Relaxed structures from a DFT study of interstitial H near the interface of HfO2 on Ge(001)

They can include metastable forms and reference structures, such as a clean host or a free molecule. Learned potentials proposed many of the starting structures, and made any amorphous part.

A periodic cell (Ge88H5Hf37O86, charge +1), relaxed in r2SCAN:
216
Lattice="11.3521 0 0 0 11.3521 0 -0.0988 -0.4446 27.7928" pbc="T T T"
Ge 11.064 8.82 0.44
Ge 0.395 2.479 0.471
Ge 8.154 5.525 0.541
Ge 5.863 7.957 0.497
Ge 2.687 0.069 0.59
Ge 8.733 0.016 0.686
Ge 5.134 3.244 0.669
Ge 3.324 5.016 0.68
Ge 9.824 7.041 1.673
Ge 7.074 9.806 1.715
Ge 4.217 1.385 1.942
Ge 1.312 9.918 1.947
Ge 10.101 1.434 2.049
Ge 1.481 4.103 1.962
Ge 4.217 6.909 1.961
Ge 6.943 4.105 2.061
Ge 11.296 5.621 3.158
Ge 8.485 8.43 3.243
Ge 5.669 11.23 3.211
Ge 2.775 8.429 3.263
Ge 8.514 2.763 3.367
Ge 2.793 2.683 3.46
Ge 5.65 5.613 3.477
Ge 0.012 11.278 3.491
Ge 7.087 1.267 4.698
Ge 9.923 4.245 4.722
Ge 1.363 6.986 4.666
Ge 4.235 9.851 4.687
Ge 4.221 4.145 4.812
Ge 7.095 7.067 4.777
Ge 9.875 9.815 4.753
Ge 1.415 1.323 4.905
Ge 5.684 2.709 6.142
Ge 2.779 5.594 6.136
Ge 11.323 8.392 6.126
Ge 11.315 2.801 6.193
Ge 8.511 5.64 6.174
Ge 5.645 8.463 6.162
Ge 2.864 11.234 6.215
Ge 8.476 11.246 6.161
Ge 7.085 4.165 7.548
Ge 4.199 7.017 7.549
Ge 4.288 1.325 7.61
Ge 9.884 1.341 7.572
Ge 1.405 4.206 7.605
Ge 9.932 7.023 7.615
Ge 1.392 9.8 7.56
Ge 7.074 9.86 7.602
Ge 5.628 5.581 8.94
Ge -0.028 -0.109 8.95
Ge 5.687 -0.089 9.037
Ge 2.849 2.771 8.987
Ge 8.5 2.783 8.998
Ge -0.009 5.605 9.027
Ge 2.784 8.399 9.003
Ge 8.521 8.47 9.017
Ge 1.4 1.317 10.327
Ge 7.06 7.009 10.326
Ge 7.108 1.358 10.425
Ge 4.236 4.207 10.443
Ge 9.959 4.163 10.431
Ge 4.216 9.826 10.38
Ge 1.36 7.03 10.481
Ge 9.948 9.88 10.483
Ge 2.792 -0.082 11.749
Ge 8.52 5.661 11.739
Ge 0.033 2.675 11.812
Ge 5.678 2.762 11.825
Ge 5.625 8.38 11.753
Ge 8.578 0.025 11.88
Ge 2.74 5.57 11.874
Ge -0.005 8.466 11.972
Ge 7.28 4.089 13.137
Ge 7.05 9.908 13.064
Ge 4.153 1.366 13.164
Ge 4.191 6.978 13.228
Ge 1.325 4.137 13.3
Ge 9.888 6.993 13.335
Ge 1.468 9.939 13.342
Ge 10.045 1.343 13.418
Ge 5.892 5.641 14.295
Ge 5.514 -0.166 14.426
Ge 10.813 5.093 14.523
Ge 8.19 8.359 14.53
Ge 9.125 3.287 14.599
Ge 3.188 8.751 14.603
Ge 2.62 2.544 14.682
O 6.757 7.225 14.707
Ge 0.26 0.096 14.923
O 4.387 10.013 15.237
O 1.482 1.348 15.55
H 6.317 0.495 15.564
H 11.262 5.354 15.948
O 5.842 5.194 16.016
O 3.535 2.848 16.127
O 2.588 8.48 16.211
O 8.731 2.999 16.316
O 3.011 5.643 16.327
O 8.013 8.803 16.252
O 10.879 10.834 16.378
O 8.456 5.929 16.652
Hf 6.568 7.111 16.848
O 0.004 7.949 17.029
O 4.95 8.066 17.202
O 4.326 0.549 17.349
Hf 7.493 4.173 17.439
Hf 1.854 6.917 17.397
O 8.09 0.489 17.474
O 5.78 3.024 17.494
Hf 3.994 4.413 17.518
Hf 4.012 9.814 17.521
O 2.081 10.659 17.548
Hf 2.432 1.326 17.719
O 0.276 5.661 17.851
Hf 6.218 1.11 17.956
O 2.199 3.343 18.116
Hf 9.83 6.755 18.121
Hf 0.252 9.734 18.05
Hf 8.17 9.83 18.134
O 6.116 10.28 18.202
O 5.826 5.627 18.358
Hf 9.725 1.56 18.488
O 7.619 7.699 18.509
O 0.503 1.175 18.613
O 10.471 3.489 18.917
O 2.832 5.7 18.861
O 1.909 8.348 18.87
O 9.85 8.649 18.857
O 9.854 10.924 18.889
O 8.031 2.686 18.955
O 8.305 5.22 18.952
Hf 0.901 4.325 19.254
O 3.965 9.918 19.555
O 2.874 1.145 19.774
O 5.766 0.974 19.861
O 4.254 3.759 19.863
Hf 6.794 6.437 19.914
O 10.258 6.158 20.042
O 0.562 10.146 20.113
O 7.767 10.14 20.137
Hf 9.103 4.019 20.424
O 5.959 8.164 20.497
O 10.071 1.511 20.63
Hf 5.765 10.248 20.557
Hf 0.976 0.897 20.66
Hf 2.479 9.144 20.688
O 1.182 2.909 20.815
Hf 3.426 5.441 20.82
Hf 4.449 2.095 20.899
Hf 9.617 10.254 20.924
O 1.302 5.477 20.965
O 7.902 5.463 21.32
O 3.33 7.376 21.359
O 5.389 5.787 21.457
O 10.494 4.355 21.892
Hf 10.83 6.55 21.907
O 9.628 8.464 21.897
O 8.136 3.032 22.03
O 4.208 9.564 22.013
O 2.003 10.824 21.987
O 5.457 0.319 22.23
O 10.885 -0.16 22.319
O 0.993 8.16 22.261
O 8.377 0.063 22.369
Hf 5.193 7.759 22.399
O 3.22 1.743 22.455
O 5.371 3.161 22.519
O 3.059 4.386 22.507
Hf 1.027 3.934 22.597
Hf 9.591 1.714 22.73
Hf 6.822 4.507 22.745
H 1.66 7.573 22.665
O 6.789 9.17 22.751
Hf 3.651 -0.127 23.278
O 0.285 2.085 23.325
O 9.512 6.385 23.441
O 6.758 6.666 23.387
O 0.76 5.799 23.494
Hf 0.581 9.931 23.492
Hf 8.389 8.155 23.709
Hf 6.793 -0.24 23.76
Hf 3.853 3.209 23.974
O 4.58 7.482 24.309
O 2.441 9.838 24.265
O 9.495 3.373 24.431
O 10.33 9.053 24.436
O 9.293 0.924 24.637
O 1.843 3.687 24.632
O 4.998 10.414 24.613
O 6.735 1.581 24.735
O 7.312 4.531 24.726
O 3.068 1.392 24.89
O 4.786 4.724 24.874
O 7.97 9.847 24.942
O 0.292 -0.148 25.095
Hf 9.31 5.329 25.147
Hf 1.094 1.756 25.19
Hf 6.027 6.278 25.302
Hf 1.451 5.726 25.449
O 8.093 6.993 25.495
Hf 3.671 8.865 25.567
Hf 9.702 10.594 25.629
Hf 8.253 2.384 25.662
O 2.174 7.528 25.689
O 10.991 5.706 26.138
O 11.156 2.451 26.628
O 5.209 7.801 26.649
O 2.555 4.924 26.927
H 0.256 8.026 26.901
O 8.495 0.574 27.001
O 8.594 4.105 26.954
H 5.522 2.411 27.051
O 3.36 9.97 27.211
O 1.544 0.879 27.564
O 6.669 6.041 27.61
O 9.85 9.769 27.611

A periodic cell (Ge88H5Hf37O86, charge +1), relaxed in r2SCAN:
216
Lattice="11.3521 0 0 0 11.3521 0 -0.0988 -0.4446 27.7928" pbc="T T T"
Ge 11.052 8.846 0.421
Ge 0.408 2.497 0.488
Ge 8.166 5.535 0.509
Ge 5.873 7.973 0.509
Ge 2.693 0.066 0.606
Ge 5.127 3.287 0.649
Ge 8.73 0.038 0.653
Ge 3.337 5.097 0.716
Ge 9.83 7.05 1.654
Ge 7.087 9.824 1.716
Ge 4.233 1.409 1.926
Ge 1.305 9.924 1.947
Ge 10.099 1.438 2.037
Ge 1.498 4.124 1.964
Ge 6.951 4.13 2.046
Ge 4.257 6.936 2.017
Ge 11.303 5.638 3.153
Ge 8.499 8.439 3.236
Ge 5.679 11.25 3.207
Ge 2.778 8.446 3.276
Ge 8.515 2.776 3.354
Ge 2.812 2.7 3.455
Ge 5.682 5.619 3.503
Ge 0.011 11.29 3.488
Ge 7.098 1.279 4.699
Ge 9.929 4.255 4.715
Ge 1.369 6.993 4.671
Ge 4.242 9.872 4.689
Ge 4.237 4.151 4.82
Ge 7.12 7.082 4.788
Ge 9.884 9.821 4.754
Ge 1.424 1.336 4.894
Ge 2.788 5.598 6.14
Ge -0.022 8.4 6.132
Ge 5.695 2.713 6.151
Ge 11.322 2.809 6.188
Ge 8.526 5.646 6.182
Ge 5.653 8.473 6.161
Ge 2.868 11.249 6.216
Ge 8.484 11.251 6.161
Ge 4.295 1.33 7.617
Ge 9.894 1.345 7.572
Ge 1.413 4.207 7.606
Ge 7.096 4.171 7.553
Ge 4.21 7.022 7.551
Ge 9.943 7.029 7.624
Ge 1.4 9.808 7.563
Ge 7.083 9.864 7.604
Ge 5.636 5.583 8.947
Ge -0.022 -0.106 8.956
Ge 5.694 -0.089 9.039
Ge 2.854 2.772 8.995
Ge 8.509 2.785 9.001
Ge 0.001 5.605 9.03
Ge 2.792 8.402 9.005
Ge 8.525 8.47 9.024
Ge 1.406 1.315 10.337
Ge 7.066 7.006 10.339
Ge 7.115 1.357 10.425
Ge 9.967 4.164 10.434
Ge 4.227 9.824 10.383
Ge 4.244 4.206 10.451
Ge 1.368 7.029 10.483
Ge 9.952 9.88 10.491
Ge 2.804 -0.089 11.753
Ge 0.035 2.676 11.818
Ge 5.688 2.755 11.832
Ge 8.531 5.657 11.75
Ge 5.624 8.374 11.765
Ge 8.577 0.023 11.886
Ge 2.744 5.568 11.882
Ge 0.001 8.458 11.974
Ge 7.295 4.077 13.145
Ge 7.049 9.902 13.07
Ge 4.165 1.355 13.171
Ge 4.192 6.969 13.245
Ge 1.327 4.136 13.308
Ge 9.897 6.988 13.35
Ge 1.488 9.916 13.336
Ge 10.05 1.339 13.419
Ge 5.899 5.625 14.296
Ge 5.504 -0.192 14.443
Ge 10.821 5.091 14.548
Ge 8.189 8.351 14.533
Ge 9.137 3.279 14.623
Ge 3.18 8.724 14.643
Ge 2.627 2.538 14.678
O 6.76 7.213 14.699
Ge 0.271 0.071 14.89
O 4.378 9.991 15.251
O 1.488 1.327 15.525
H 6.313 0.471 15.574
O 5.847 5.183 16.016
H 11.27 5.356 15.971
O 3.512 2.837 16.143
O 2.569 8.457 16.247
O 7.987 8.797 16.248
O 8.74 2.991 16.34
O 10.891 10.78 16.323
O 2.991 5.633 16.381
O 8.452 5.923 16.669
Hf 6.561 7.101 16.844
O -0.019 7.912 17.039
O 4.943 8.053 17.207
O 4.309 0.527 17.334
Hf 1.815 6.901 17.445
O 8.05 0.487 17.47
O 5.765 3.017 17.506
Hf 7.484 4.171 17.452
Hf 3.966 4.397 17.561
Hf 4 9.796 17.572
O 2.066 10.642 17.564
Hf 2.413 1.315 17.679
O 0.238 5.647 17.933
Hf 6.186 1.095 17.955
Hf 0.228 9.71 18.032
O 2.18 3.328 18.129
Hf 8.147 9.809 18.133
Hf 9.805 6.722 18.202
O 6.087 10.265 18.215
O 5.812 5.607 18.361
Hf 9.708 1.552 18.465
O 7.594 7.692 18.516
O 0.488 1.193 18.557
O 9.847 10.892 18.785
O 2.779 5.675 18.92
O 1.847 8.323 18.92
O 9.84 8.617 18.888
O 8.02 2.696 18.971
O 10.45 3.462 18.964
O 8.307 5.237 18.959
Hf 0.882 4.281 19.299
O 3.937 9.877 19.596
O 2.874 1.128 19.739
O 5.747 0.964 19.862
O 4.23 3.762 19.877
Hf 6.763 6.425 19.915
O 0.522 10.191 20.091
O 7.759 10.163 20.115
O 10.226 6.113 20.188
Hf 9.047 3.999 20.45
O 5.948 8.154 20.5
Hf 0.983 0.862 20.604
O 10.067 1.348 20.568
Hf 5.756 10.233 20.57
O 1.242 2.868 20.834
Hf 2.409 9.092 20.765
Hf 4.415 2.081 20.877
Hf 3.383 5.422 20.875
Hf 9.615 10.363 20.892
O 1.228 5.436 21.044
O 7.843 5.428 21.318
O 3.332 7.351 21.358
O 5.356 5.775 21.47
O 10.438 3.858 21.915
Hf 10.964 6.743 21.944
O 9.56 8.561 21.897
O 8.039 2.996 22.032
O 2.005 10.851 21.982
O 4.169 9.55 22.057
O 5.435 0.325 22.228
O 0.922 8.302 22.222
O 8.36 0.139 22.292
O 10.879 -0.116 22.361
Hf 5.172 7.761 22.387
O 3.206 1.76 22.467
O 5.327 3.159 22.493
Hf 1.002 3.854 22.632
O 3.021 4.402 22.587
Hf 9.67 1.829 22.716
Hf 6.774 4.496 22.738
O 6.746 9.237 22.699
Hf 3.643 -0.099 23.257
O 9.515 6.421 23.346
O 0.341 2.049 23.45
O 6.759 6.694 23.369
Hf 0.578 9.922 23.453
O 0.584 5.662 23.551
Hf 8.373 8.196 23.625
Hf 6.896 -0.136 23.678
Hf 3.888 3.199 23.986
O 4.628 7.544 24.335
H 2.033 7.642 24.298
O 2.442 9.898 24.32
O 9.502 3.367 24.42
O 10.313 9.066 24.427
O 9.149 0.93 24.564
O 5.013 10.447 24.649
O 6.623 1.651 24.713
O 1.879 3.67 24.747
O 7.346 4.534 24.71
O 4.839 4.737 24.845
O 3.128 1.384 24.908
O 7.936 9.861 24.878
O 0.241 -0.138 25.148
Hf 9.33 5.356 25.051
Hf 1.152 1.681 25.279
Hf 6.062 6.31 25.299
O 2.124 7.479 25.25
Hf 1.373 5.567 25.471
O 8.113 6.988 25.458
Hf 3.861 9.052 25.516
Hf 8.176 2.44 25.609
Hf 9.667 10.62 25.587
O 10.945 5.657 26.192
O 11.218 2.508 26.649
O 5.207 7.829 26.666
O 8.575 4.103 26.931
H 0.245 8.039 26.883
O 8.472 0.594 26.971
H 5.512 2.462 27.027
O 2.576 5.259 27.023
O 3.339 9.929 27.231
O 1.563 0.885 27.569
O 6.678 6.068 27.598
O 9.834 9.778 27.575

A periodic cell (Ge88H5Hf37O86, net moment 1 μB), relaxed in r2SCAN:
216
Lattice="11.3521 0 0 0 11.3521 0 -0.0988 -0.4446 27.7928" pbc="T T T"
Ge 11.074 8.882 0.404
Ge 0.449 2.52 0.483
Ge 8.191 5.558 0.5
Ge 5.906 7.988 0.499
Ge 2.721 0.084 0.599
Ge 8.757 0.079 0.647
Ge 5.167 3.313 0.635
Ge 3.382 5.111 0.697
Ge 9.861 7.083 1.632
Ge 7.124 9.847 1.703
Ge 4.267 1.433 1.911
Ge 1.329 9.946 1.942
Ge 10.135 1.473 2.038
Ge 1.548 4.145 1.954
Ge 6.983 4.15 2.044
Ge 4.285 6.955 2.006
Ge 11.321 5.643 3.121
Ge 8.523 8.451 3.223
Ge 5.702 11.261 3.189
Ge 2.796 8.459 3.269
Ge 2.84 2.709 3.447
Ge 8.545 2.796 3.359
Ge 0.032 -0.046 3.484
Ge 5.703 5.634 3.498
Ge 7.122 1.289 4.691
Ge 9.969 4.277 4.713
Ge 1.383 6.997 4.657
Ge 9.903 9.831 4.749
Ge 4.268 9.887 4.676
Ge 4.259 4.161 4.817
Ge 7.146 7.095 4.783
Ge 1.448 1.348 4.892
Ge 5.713 2.713 6.145
Ge 2.797 5.601 6.133
Ge -0.011 8.396 6.122
Ge 5.664 8.473 6.15
Ge 8.496 -0.098 6.159
Ge -0.018 2.806 6.184
Ge 8.539 5.645 6.172
Ge 2.881 11.246 6.206
Ge 7.113 4.17 7.55
Ge 4.224 7.021 7.545
Ge 4.305 1.329 7.611
Ge 9.912 1.343 7.574
Ge 1.425 4.205 7.605
Ge 9.949 7.027 7.622
Ge 1.411 9.805 7.555
Ge 7.094 9.86 7.601
Ge 5.632 5.563 8.939
Ge -0.027 -0.13 8.95
Ge 5.698 -0.096 9.034
Ge 2.857 2.761 8.991
Ge 8.515 2.773 8.997
Ge 0.002 5.596 9.029
Ge 2.793 8.39 8.994
Ge 8.524 8.456 9.026
Ge 1.401 1.301 10.328
Ge 7.065 6.984 10.339
Ge 7.121 1.347 10.426
Ge 9.967 4.154 10.438
Ge 4.227 9.812 10.375
Ge 4.249 4.192 10.456
Ge 1.371 7.02 10.481
Ge 9.958 9.865 10.496
Ge 2.795 -0.108 11.743
Ge 0.027 2.655 11.818
Ge 5.686 2.734 11.838
Ge 8.523 5.631 11.765
Ge 5.614 8.35 11.755
Ge 8.569 -0.002 11.882
Ge 2.731 5.544 11.873
Ge -0.009 8.43 11.977
Ge 7.04 9.877 13.064
Ge 4.159 1.33 13.17
Ge 7.291 4.048 13.174
Ge 4.177 6.946 13.236
Ge 1.32 4.118 13.309
Ge 1.481 9.897 13.33
Ge 10.035 1.317 13.42
Ge 9.896 6.965 13.364
Ge 5.877 5.6 14.3
Ge 5.491 -0.225 14.437
Ge 8.173 8.324 14.531
Ge 10.815 5.062 14.552
Ge 3.168 8.701 14.633
Ge 2.617 2.512 14.669
Ge 9.138 3.247 14.659
O 6.739 7.19 14.71
Ge 0.259 0.048 14.881
O 4.38 9.95 15.261
O 1.476 1.304 15.529
H 6.301 0.442 15.568
O 5.818 5.171 16.028
H 11.273 5.334 15.971
O 3.5 2.816 16.141
O 2.561 8.441 16.245
O 7.968 8.778 16.249
O 10.878 10.763 16.322
O 8.775 2.958 16.397
O 2.974 5.616 16.375
O 8.435 5.899 16.675
Hf 6.546 7.085 16.848
O -0.027 7.9 17.04
O 4.919 8.013 17.241
O 4.29 0.5 17.315
Hf 1.808 6.889 17.442
O 8.033 0.476 17.462
O 5.767 2.995 17.497
Hf 7.484 4.154 17.466
Hf 3.964 4.385 17.547
Hf 3.98 9.767 17.565
O 2.052 10.629 17.562
Hf 2.4 1.305 17.659
Hf 6.161 1.065 17.927
O 0.232 5.643 17.946
Hf 0.216 9.703 18.025
O 2.177 3.318 18.122
Hf 8.14 9.8 18.124
Hf 9.797 6.716 18.205
O 6.076 10.241 18.202
Hf 9.694 1.558 18.442
O 5.816 5.582 18.373
O 0.478 1.192 18.544
O 7.593 7.676 18.516
O 9.835 10.897 18.777
O 2.78 5.666 18.911
O 1.847 8.315 18.917
O 9.83 8.618 18.877
O 8.02 2.692 18.994
O 10.447 3.46 18.969
O 8.309 5.227 18.968
Hf 0.883 4.267 19.295
O 3.932 9.873 19.592
O 2.866 1.121 19.723
O 5.737 0.949 19.84
O 4.226 3.756 19.862
Hf 6.765 6.414 19.919
O 0.513 10.185 20.084
O 7.753 10.157 20.107
O 10.215 6.13 20.193
Hf 9.044 3.987 20.458
O 5.947 8.145 20.497
Hf 0.976 0.857 20.588
O 10.068 1.348 20.562
Hf 5.752 10.223 20.562
O 1.243 2.86 20.832
Hf 2.407 9.088 20.759
Hf 4.411 2.072 20.854
Hf 3.385 5.421 20.863
Hf 9.609 10.373 20.884
O 1.228 5.433 21.035
O 7.837 5.414 21.326
O 3.332 7.348 21.353
O 5.353 5.771 21.473
O 10.444 3.854 21.914
Hf 10.97 6.747 21.941
O 9.566 8.57 21.892
O 2.008 10.85 21.97
O 8.045 2.991 22.05
O 4.17 9.544 22.052
O 5.44 0.32 22.214
O 0.928 8.304 22.224
O 8.365 0.137 22.28
O 10.884 -0.108 22.354
Hf 5.175 7.757 22.386
O 3.213 1.755 22.454
O 5.333 3.146 22.462
Hf 1.008 3.852 22.63
O 3.025 4.392 22.567
Hf 9.684 1.831 22.714
O 6.749 9.237 22.693
Hf 6.764 4.492 22.75
Hf 3.649 -0.101 23.247
O 9.526 6.429 23.342
O 6.77 6.698 23.363
Hf 0.582 9.931 23.448
O 0.351 2.054 23.453
O 0.594 5.66 23.548
Hf 8.381 8.204 23.619
Hf 6.902 -0.126 23.669
Hf 3.903 3.19 23.963
O 4.635 7.544 24.332
H 2.032 7.65 24.287
O 2.446 9.905 24.315
O 9.525 3.374 24.425
O 10.316 9.078 24.42
O 9.137 0.94 24.547
O 5.021 10.45 24.637
O 6.62 1.665 24.697
O 1.904 3.672 24.735
O 7.369 4.535 24.714
O 4.881 4.74 24.772
O 3.149 1.384 24.895
O 7.939 9.87 24.87
O 0.243 -0.124 25.137
Hf 9.353 5.359 25.051
O 2.134 7.483 25.237
Hf 1.174 1.685 25.282
Hf 6.082 6.318 25.296
O 8.127 6.996 25.447
Hf 1.394 5.569 25.467
Hf 3.871 9.056 25.512
Hf 8.175 2.459 25.601
Hf 9.669 10.637 25.577
O 10.967 5.668 26.19
O -0.091 2.539 26.642
O 5.228 7.843 26.654
O 8.6 4.116 26.923
H 0.285 8.086 26.87
O 8.486 0.633 26.957
H 5.555 2.493 27.011
O 2.626 5.266 26.993
O 3.357 9.94 27.22
O 1.587 0.893 27.545
O 6.691 6.072 27.573
O 9.86 9.824 27.554

A periodic cell (Ge88H5Hf37O86, net moment 1 μB), relaxed in r2SCAN:
216
Lattice="11.3521 0 0 0 11.3521 0 -0.0988 -0.4446 27.7928" pbc="T T T"
Ge 11.072 8.898 0.393
Ge 0.428 2.522 0.498
Ge 8.212 5.567 0.513
Ge 5.912 7.986 0.507
Ge 2.713 0.11 0.611
Ge 8.742 0.087 0.649
Ge 3.379 5.052 0.649
Ge 5.184 3.289 0.655
Ge 9.867 7.104 1.641
Ge 7.116 9.852 1.71
Ge 4.259 1.435 1.938
Ge 1.321 9.956 1.94
Ge 10.12 1.471 2.048
Ge 1.539 4.152 1.952
Ge 6.993 4.153 2.046
Ge 4.251 6.939 1.957
Ge 11.321 5.653 3.124
Ge 8.518 8.46 3.23
Ge 5.693 11.259 3.201
Ge 2.792 8.459 3.252
Ge 8.543 2.802 3.37
Ge 0.025 -0.045 3.489
Ge 2.827 2.721 3.457
Ge 5.681 5.639 3.473
Ge 7.115 1.294 4.696
Ge 9.968 4.285 4.715
Ge 1.383 7.007 4.656
Ge 4.259 9.88 4.677
Ge 4.253 4.171 4.818
Ge 7.128 7.095 4.772
Ge 9.897 9.837 4.757
Ge 1.439 1.352 4.897
Ge 5.706 2.721 6.146
Ge 2.794 5.611 6.135
Ge -0.015 8.401 6.125
Ge 8.492 -0.09 6.165
Ge -0.022 2.814 6.189
Ge 8.527 5.651 6.166
Ge 5.658 8.474 6.152
Ge 2.874 11.247 6.206
Ge 4.3 1.334 7.609
Ge 9.907 1.352 7.578
Ge 1.422 4.213 7.607
Ge 7.108 4.176 7.552
Ge 4.22 7.026 7.55
Ge 9.94 7.032 7.618
Ge 1.406 9.81 7.559
Ge 7.09 9.864 7.602
Ge 5.628 5.569 8.944
Ge -0.032 -0.124 8.953
Ge 5.694 -0.09 9.033
Ge 2.854 2.768 8.992
Ge 8.509 2.779 9
Ge -0.005 5.602 9.029
Ge 2.788 8.394 8.997
Ge 8.521 8.461 9.027
Ge 1.399 1.307 10.328
Ge 7.061 6.991 10.342
Ge 7.116 1.352 10.429
Ge 9.962 4.159 10.441
Ge 4.224 9.818 10.373
Ge 4.246 4.198 10.462
Ge 1.365 7.024 10.483
Ge 9.954 9.87 10.5
Ge 2.794 -0.104 11.741
Ge 0.026 2.662 11.817
Ge 5.682 2.737 11.843
Ge 8.516 5.635 11.768
Ge 5.61 8.359 11.758
Ge 8.561 0 11.885
Ge 2.727 5.552 11.877
Ge -0.009 8.435 11.98
Ge 7.027 9.889 13.077
Ge 4.157 1.326 13.172
Ge 7.284 4.052 13.182
Ge 4.169 6.963 13.242
Ge 1.32 4.121 13.313
Ge 1.489 9.899 13.331
Ge 10.03 1.323 13.415
Ge 9.893 6.967 13.364
Ge 5.862 5.606 14.302
Ge 5.481 -0.217 14.465
Ge 10.812 5.063 14.547
Ge 8.163 8.323 14.524
Ge 2.614 2.506 14.668
Ge 9.137 3.248 14.661
O 6.728 7.193 14.722
Ge 3.179 8.724 14.657
Ge 0.26 0.053 14.865
O 4.379 9.967 15.316
O 1.477 1.297 15.534
H 6.286 0.469 15.588
O 5.802 5.18 16.035
H 11.265 5.338 15.966
O 3.508 2.793 16.141
O 7.959 8.779 16.248
O 2.967 5.599 16.339
O 2.57 8.442 16.263
O 10.888 10.753 16.308
O 8.785 2.956 16.405
O 8.424 5.899 16.679
Hf 6.54 7.087 16.857
O -0.021 7.888 17.018
O 4.926 8.032 17.283
O 4.305 0.494 17.386
Hf 1.808 6.867 17.41
O 8.035 0.464 17.455
O 5.771 2.999 17.483
Hf 7.488 4.151 17.462
Hf 3.965 4.378 17.527
Hf 3.977 9.767 17.648
O 2.063 10.63 17.587
Hf 2.4 1.308 17.663
O 0.226 5.635 17.944
Hf 6.184 1.09 17.958
Hf 0.215 9.697 17.994
O 2.177 3.317 18.107
Hf 8.172 9.797 18.097
Hf 9.798 6.705 18.2
O 6.088 10.244 18.272
Hf 9.703 1.559 18.44
O 5.811 5.582 18.38
O 7.593 7.676 18.526
O 0.481 1.212 18.551
O 9.839 8.618 18.834
O 9.853 10.899 18.763
O 2.784 5.659 18.871
O 1.865 8.326 18.874
O 8.008 2.674 18.982
O 10.43 3.461 18.976
O 8.302 5.217 18.973
Hf 0.876 4.249 19.286
O 2.859 1.116 19.733
O 3.961 9.877 19.727
O 5.793 0.978 19.878
O 4.221 3.728 19.854
Hf 6.771 6.404 19.918
O 7.809 10.141 20.088
O 0.508 10.188 20.07
O 10.194 6.157 20.187
Hf 9.03 3.982 20.473
O 5.928 8.146 20.507
Hf 5.867 10.232 20.524
Hf 0.988 0.87 20.622
O 10.063 1.334 20.572
Hf 2.327 9.08 20.709
O 1.24 2.869 20.832
Hf 3.382 5.42 20.824
Hf 4.39 2.049 20.867
Hf 9.636 10.39 20.896
O 1.225 5.442 20.996
O 3.363 7.347 21.248
O 7.817 5.392 21.34
O 5.358 5.74 21.475
O 10.437 3.892 21.905
Hf 10.973 6.751 21.935
O 9.564 8.585 21.895
O 2.01 10.867 21.975
O 8.043 2.978 22.063
O 5.288 0.161 22.168
O 0.922 8.324 22.173
O 8.319 0.119 22.311
O 10.872 -0.124 22.372
Hf 5.225 7.661 22.396
O 3.893 9.347 22.398
O 3.185 1.793 22.482
O 5.328 3.101 22.47
O 3.025 4.426 22.539
Hf 0.999 3.887 22.632
Hf 9.662 1.814 22.722
O 6.693 9.209 22.661
Hf 6.751 4.454 22.785
H 3.247 8.924 22.995
O 9.538 6.447 23.348
Hf 3.579 -0.03 23.391
O 0.338 2.055 23.408
O 6.797 6.676 23.366
O 0.63 5.721 23.518
Hf 0.56 9.905 23.474
Hf 8.393 8.209 23.62
Hf 6.783 -0.178 23.703
Hf 3.852 3.235 23.957
O 4.646 7.521 24.335
O 9.566 3.412 24.427
O 10.299 9.075 24.438
O 2.387 9.911 24.366
O 9.215 0.989 24.578
O 4.979 10.477 24.646
O 6.672 1.647 24.674
O 1.866 3.702 24.665
O 7.399 4.523 24.74
O 4.935 4.755 24.68
O 7.929 9.892 24.843
O 3.099 1.416 24.932
O 0.233 -0.106 25.134
Hf 9.4 5.38 25.072
Hf 1.107 1.752 25.268
Hf 6.108 6.324 25.31
Hf 1.474 5.751 25.437
O 8.137 7.015 25.442
Hf 8.207 2.485 25.596
O 2.224 7.545 25.648
Hf 3.714 8.907 25.608
Hf 9.662 10.663 25.583
O 11.025 5.764 26.158
O 11.193 2.52 26.662
O 5.25 7.836 26.658
O 8.65 4.148 26.93
O 2.664 4.982 26.872
H 0.295 8.118 26.864
O 8.472 0.636 26.956
H 5.564 2.459 27.03
O 3.394 9.98 27.256
O 1.571 0.913 27.558
O 6.71 6.073 27.578
O 9.846 9.839 27.558
